DFT results

compound, space group, case, method, work function [eV]
Ta2Se(001), "P4/nmm, No. 129", -, r2SCAN+rVV10, 3.75
HfZr, P-6m2, (11-20) surface, r²SCAN, 4.26